Computed values

Hf3SnO8 (P-1), (-112) surface
functional: r²SCAN
specific surface energy: 1.3 J/m^2

Ag4BaTe3 (P4/mmm, no. 123), (102) facet
functional: r²SCAN+rVV10
specific surface energy: 0.4 J/m^2

La2TeS2 (P-3m1, no. 164), (01-13) facet
functional: r²SCAN+rVV10
specific surface energy: 0.7 J/m^2

Nb2VCo3 (P63/mmc), (10-13) surface
functional: r²SCAN
specific surface energy: 2.8 J/m^2

Sc2Pd3Ga (P-3m1), (0001) surface
functional: r²SCAN
specific surface energy: 1.3 J/m^2

Zr3Sc4O12 (R3, no. 146), (0001) facet
functional: r²SCAN
specific surface energy: 1.0 J/m^2

Ba5SbI4 (I4/m, no. 87), (110) facet
functional: r²SCAN
specific surface energy: 0.3 J/m^2

Sc4GeS3 (Cmmm, no. 65), (201) facet
functional: r²SCAN
specific surface energy: 0.7 J/m^2

Zn2GeSiP4 (I-4, no. 82), (100) facet
functional: r²SCAN+rVV10
specific surface energy: 1.2 J/m^2

In5AgLa (P4/mmm, no. 123), (112) facet
functional: PBEsol
specific surface energy: 0.7 J/m^2

CuPN2 (I-42d, no. 122), (112) facet
functional: r²SCAN
remark: may be polar
specific surface energy: 1.6 J/m^2

CdCuAgSiSe4 (I-4, no. 82), (001) facet
functional: r²SCAN
specific surface energy: 0.3 J/m^2